Computed values

Formula, Symmetry, System, Method, Remark, Result
AlAsGa₂Se₃, "Cm, #8", -, DFT-PBEsol, -, energy of formation -0.55 eV per atom
NiSi₃TiW, "Amm2, #38", -, MACE-MPA-0 (machine-learned potential), doubtful: it relaxed to a cell whose proportions differ from the given one's by over 8%, lowest optical phonon at the zone centre (negative if imaginary) 109.8 cm⁻¹
Al₃Hf₃PdRh₂, "P-62m, #189", biaxially strained by -2% in the (0001) plane, DFT-PBEsol, doubtful, energy relative to the unstrained cell 6.069 meV/atom
CsLi₂RbTe₂, "P4mm, #99", -, WC, -, calculated band gap 2.25 eV